Simulation summary

cubic Ta₃VMn₄Co₈ [Pm3̄m, No. 221] / r²SCAN / volume: 12.8 Å³ per atom